DFT results

Task: estimate the DFT-r2SCAN result for an O atom (bonded to 2 In and 1 Ga; 2.71 Å from the defect) at an O vacancy (charge +2; the missing O was bonded to 4 In; nearest metals In at 2.4 Å, In at 2.4 Å, In at 2.6 Å, In at 2.7 Å and Ga at 3.3 Å) in amorphous indium gallium zinc oxide with an atomic ratio of In:Ga:Zn = 3:2:1 (remark: such values missed their lab check; a learned potential made the glass; includes a lasting rearrangement of the glass).
Answer: quadrupole coupling C_Q of ¹⁷O 5.66 MHz and field-gradient asymmetry η 0.55

Task: estimate the LAK on r²SCAN geometries result for an O atom (bonded to 3 In; 3.96 Å from the defect) at an O vacancy (charge 0; the missing O was bonded to 1 In and 2 Ga; nearest metals Ga at 1.7 Å, Ga at 2.0 Å, In at 2.4 Å, In at 2.9 Å and Ga at 3.7 Å) in amorphous In-Ga oxide (In:Ga = 2:1) (remark: such values missed their lab check; a learned potential made the glass; it may ionize in a larger cell).
Answer: quadrupole coupling C_Q of ¹⁷O 3.61 MHz